compound, space group, theory, bulk modulus B [GPa]
TaVHgC, P3̄m1, r2SCAN meta-GGA, 154
LiTi₂TaN₄, Pmma, r2SCAN meta-GGA, 275
PaPd₆Pb, P4/mmm, r2SCAN meta-GGA, 150
Sc₅O₇, C2/m, r²SCAN+rVV10, 198
BaSn2Te2, P-3m1, r²SCAN+rVV10, 30
Hf₂TaW₃, R3̄m, r2SCAN meta-GGA, 216
InGaTe3, Cm, r2SCAN meta-GGA, 23
RhAs, Pnma, r2SCAN meta-GGA, 172
Al3BC, R3m, r2SCAN meta-GGA, 149
Nd₂SmTaN₄, C2/c, DFT (PBEsol), 179
Mg₂CoNiIr₂, Ama2, r2SCAN meta-GGA, 163
BaSnAs₂, C2/c, r2SCAN meta-GGA, 38